DFT results

Compound  Case  Theory  Remark  Result
methylated amorphous SiO2 (a model of SiOCH), with 2.8 Si-CH3 and 1.4 OH per nm²  reaction OH* + BuCCH → C6H9* + H2O (BuCCH = 1-hexyne), 1.45 nm² cell  r2SCAN+rVV10  not checked against measurements; one patch of a glass that a learned potential made; the slab may have a lower form  reaction energy to the adsorbed products, relative to the separated reactants 0.07 eV; ΔE, separated reactants → separated products 0.32 eV; reaction energy for desorption of the gaseous product 0.25 eV
freestanding (110) film of cubic-phase CeO2 (fluorite, space group Fm-3m) with a thickness of 12 cation layers  no adsorbates  one-shot HSE06 on r2SCAN+rVV10 orbitals and geometries  not checked against measurements; one-shot gaps come out too wide in this compound; the k-mesh can miss a band edge  mean electron affinity of the two faces 1.60 eV; calculated VBM–CBM gap (counting any surface states) 4.07 eV
TiCl4 adsorption on the bare tetragonal-phase SrTiO3(001) slab, SrO termination  intact molecule, surface coverage 0.83 nm^-2  ωB97M-V//r2SCAN+rVV10  not checked against measurements; the real surface's reconstruction is left out; a bond of the surface opens  E_ads (negative for stable adsorption) -4.75 eV
baddeleyite-type HfO2  Ru_i defect, total magnetic moment 1 μB for q = +3 and 2 μB for q = +2  DFT-r2SCAN  the spin is unsure  mass-weighted displacement ΔQ between charge states +3 and +2 3.88 amu^½ Å; max. atomic displacement, +3/+2 0.45 Å
tetragonal (P42/nmc) Hf0.5Zr0.5O2 with Pb on 9.38% of the cation sites and compensating vacancies on 4.69% of the O sites  stress-free, one quasi-random Zr15Hf14Pb3O61 cell  r2SCAN+rVV10  the tetragonal cell is distorted, and is tetragonal only on average  effective CN of O 3.3; mean O bond length 2.144 Å
non-crystalline HfOF2  ligand transfer F* + SiCl4 → Cl* + SiFCl3, which hands Cl to a top Hf atom (originally bonded to 6 F), A = 1.39 nm² per surface cell  transition-state theory on r2SCAN+rVV10  this method missed its lab check on barriers; a higher saddle may lie on the way; one site of one small amorphous model  log10 of the gas-surface reaction rate per open site in s⁻¹ at 1 Torr and 150 °C, gas phase as the initial state -4.6; log10 of the gas-surface reaction rate per open site in s⁻¹ at 1 Torr and 250 °C, gas phase as the initial state -3.6; log10 of the gas-surface reaction rate per open site in s⁻¹ at 1 Torr and 350 °C, gas phase as the initial state -2.8; log10 of the rate coefficient in s⁻¹ for crossing the activation barrier from the adsorbed state, 150 °C -0.9; log10 of the rate coefficient in s⁻¹ for crossing the activation barrier from the adsorbed state, 250 °C 1.6; log10 of the rate coefficient in s⁻¹ for crossing the activation barrier from the adsorbed state, 350 °C 3.2
bare α-Al2O3(0001)  W atom (bonded to 4 N, and to 2 O of the surface) of intact adsorbed W(NtBu)2(NMe2)2, coverage 0.73 per nm²  r2SCAN on r2SCAN+rVV10 geometries  less sure, as electrons probably drifted into a level that the hole pulls down  net Bader charge of the core-ionized tungsten atom, core-hole charge included 2.19 e; number of electrons gained by the adsorbate on core-hole formation from Bader analysis, which overestimates the charge transfer 0.31
chlorine–zinc neutral-atom pair in isolation  lowest-energy electronic state found  scalar-relativistic r2SCAN  -  energy of the HOMO with the atoms 1.8 Å apart -5.51 eV; energy of the HOMO with the atoms 2 Å apart -5.88 eV
Cl substituting for Ti at the coincidence interface of C54 TiSi2(001) with bcc Ta(110)  one solute atom per 1.18 nm², matched at 6:15 surface cells, rotated by 10.7°, Ta strained by 1.6% and 0.2%, with a the shortest axis and c the longest  DFT-r2SCAN  not checked against measurements; an idealized interface, with no sites tried inside the Ta; the conductor would break within itself first  free-surface segregation energy from a substitutional site in bulk TiSi2 (negative if bound) (solute on the Ta fracture surface) -7.67 eV
amorphous InGaZnO4 (a-InGaZnO4)  In atom (neighbours O at 2.09, 2.09, 2.21 and 2.27 Å; nearest metal In at 3.10 Å; 1.9 Å from the defect) with the most spin in its sphere at an O vacancy (charge +1; the missing O was bonded to 2 In and 1 Zn; nearest metals In at 1.9 Å, In at 2.2 Å, Zn at 2.5 Å, Ga at 3.4 Å and Ga at 3.6 Å)  HSE06 on r2SCAN geometries  not checked against measurements; a learned potential made the glass; this method's Ga and In couplings were 30 to 70% too small in two measured radicals; the isotropic part lacks core polarization; this form is never the stable one in HSE06  isotropic hyperfine parameter a for In-115 3733 MHz; ¹¹⁵In HFCC (smallest-magnitude principal component) 3651 MHz; intermediate-magnitude principal value of the ¹¹⁵In hyperfine tensor 3660 MHz; principal value of A(¹¹⁵In) with the largest magnitude 3887 MHz
polar orthorhombic (Pca21) ZrO2 with Ge on 3.12% of the cation sites and uncompensated vacancies on 3.12% of the O sites  stress-free, one quasi-random Zr31GeO62 cell, uniform polarization reversal through the tetragonal structure  HSE06 on r2SCAN+rVV10 geometries  not checked against measurements  transition-state energy for polarization switching, relative to the initial polar state 32.1 meV per formula unit
the reaction SiH3CH3* → SiH2CH3* + H* on Cu(111)  -  optB88-vdW//rev-vdW-DF2  not checked against measurements  reaction energy relative to isolated adsorbed species, without coadsorbate interactions -0.35 eV
R-stacked bilayer WS2 halfway between the AbA BcB and AbA CaC stackings  under a normal load of 4 GPa, stacking sequence read from the bottom, uppercase = anion  rev-vdW-DF2  not checked against measurements; sensitive to the choice of valence shells  generalised stacking-fault enthalpy measured from the AbA BcB registry 38.14 meV per unit cell; interlayer distance between facing atomic planes 2.828 Å
HfO2:Sn (12.5 cat%) in the monoclinic P21/c phase  relaxed lattice parameters and positions (zero stress), one Hf28Sn4O64 SQS, no configurational averaging  r2SCAN+rVV10  -  monoclinic angle β 98.9 degrees; crystal volume per cation-sublattice site 34.31 Å^3
CH3CHCHC* dissociation to CH3CCHC* + H* over Si-terminated HfSi(210) (lattice constants b < c < a)  -  harmonic transition-state theory on optB88-vdW//rev-vdW-DF2  the same calculation in rev-vdW-DF2 missed its lab check on barriers  200 °C forward rate constant, log10(k/s⁻¹) 2.1; 300 °C forward rate constant, log10(k/s⁻¹) 4.0; 400 °C forward rate constant, log10(k/s⁻¹) 5.3; log10 of the backward rate constant in site⁻¹ s⁻¹ at 300 °C and unit coverages 4.9
Si  (Sn_Si–Si_i) defect complex, N↑ − N↓ equivalent to 1 μB at q = +1 and 0 μB at q = 0, higher-lying local minimum at q = +1  DD-r2SCAN + one-dimensional multiphonon theory with HSE06 coupling  one charge is never the lowest (negative U); it has rearranged away from the named sites; the pair isn't bound at some charges; one vibration describes it poorly; from an extrapolated curve; such values missed their lab check badly, and real capture can be far faster  hole capture cross-section σp at 300 K via direct multiphonon emission, defect charge q = 0 before capture 1e-15 cm²
interstitial Mo inside the layer in free-standing monolayer 2H-MoS2  -  DFT-HSE06  the same atoms are lower as another defect; such sites, shapes and spins missed their lab check  spin magnetic moment per supercell, charge state +1 1 μB; spin magnetic moment per supercell, charge state 0 0.0 μB; spin magnetic moment per supercell, charge state -1 1 μB
[Au(C6H5N3)(OH)(H2O)2]²⁺ in aqueous solution  square planar, singlet, ligand bound by 1 ring N, protonated at ring N; ligand, in any protonation state: benzotriazole  B3LYP-D4/C-PCM with no outer waters  -  Au–N(ring) bond length 1.986 Å; Au–OH distance 1.942 Å; shortest Au–O(water) distance 2.053 Å; max. gold–water bond length r(Au–Ow) 2.078 Å
fcc Rh(111) / Mo-terminated A15 Mo3Al(001) junction  sequence from the lowest layer up, 15:4 near-coincidence of surface cells, strains within 2.1%, 14° rotation between one crystal's close-packed rows and the next's  LAK + Landauer transport  the same calculation in r2SCAN missed its lab check on sharp joins of pure metals; an idealized interface  resistance-area product 1.78 fΩ m²; mean electron reflectance for upward incidence from the lower Rh 84.5 %; ⟨R⟩ from the top Mo3Al side 37.8 %; specific Landauer conductance (per unit area) 0.3428 ×10¹⁵ S/m²
CH2NH* → CH2* + NH* on the Mo/N-terminated β-Mo2N(001) surface  -  rev-vdW-DF2  -  breaking C-N bond distance at the TS 1.95 Å; absolute value of the transition-state imaginary frequency, frozen slab 453 1/cm; net atomic Bader charges summed over the adsorbate in the transition state -0.99 e; zero-point energy correction to the forward activation energy -0.06 eV
one Ru atom on free-standing pristine monolayer 1H-MoTe2  -  RPBE on r2SCAN+rVV10 geometries  the same calculation in r2SCAN+rVV10 missed its lab check  Eb at the lowest-energy site, relative to the free atom (positive = bound) 3.50 eV; ETS − E_free atom for penetration through the sheet -1.50 eV
GaN  Cu_Ga defect, charge +1, spin 3/2, about C3v symmetry, nucleus: Ga with 4 N at 1.94 to 1.96 Å, 6.37 Å from the atom with the most spin, mean of 6 alike  DFT-HSE06  the isotropic part lacks core polarization  A_iso(⁶⁹Ga) -2.44 MHz; ⁶⁹Ga anisotropic hyperfine parameter b (A∥ = a + 2b) 0.34 MHz
the gas-phase abstraction TaBr5 + SiH3 → TaBr4 + SiH3Br  -  collision theory for hard spheres 5 Å across  not checked against measurements; no saddle was found, and the real rate may be far lower  upper bound on log10(k∞/cm³ molecule⁻¹ s⁻¹) at 100 °C -9.4; upper bound on log10(k∞/cm³ molecule⁻¹ s⁻¹) at 200 °C -9.3; upper bound on log10(k∞/cm³ molecule⁻¹ s⁻¹) at 300 °C -9.3; upper bound on log10(k∞/cm³ molecule⁻¹ s⁻¹) at 400 °C -9.3
aqueous [Cu(NH3)4(H2O)]²⁺  square pyramidal, doublet  ωB97M-V/SMD//B3LYP-D4 with 12 explicit outer waters  -  intrinsic atomic orbital charge summed over the explicit outer waters 0.23 e